[r2SCAN] InNbO4 (space group Pnc2, no. 30), at 300 K: frequency below which heat is carried (50%) = 68 cm-1, frequency below which heat is carried (90%) = 174 cm-1